A neutral phosphorus antisite on the arsenic site (PAs) (site 4 of 5) in Al6 As5 P1 [P3m1] (36-atom supercell) was studied in HSE06@PBE, where its calculated widest gap near the Fermi level equals 2.036 eV and its calculated gap between filled and empty levels equals 2.036 eV. Ge2 S1 Sn1 Te2 [Cm] was studied in HSE06@PBE, where its calculated band gap equals 0.92 eV. Neutral oxygen in an interstitial position (Oᵢ) in Hf1 Te4 Ti1 [P3̄m1] (24 atoms per supercell, pure elements as reference) was studied in PBE+D3(BJ) (remark: doubtful), where its formation energy equals -2.11 eV. Within PBEsol+D3(BJ), the vacancy-ordered double perovskite Cs₂SnCl₆ (110) surface (14.6 Å slab) (remark: doubtful: it includes the strain energy of another functional's geometry) is found to have a surface energy of 0.28 J/m2.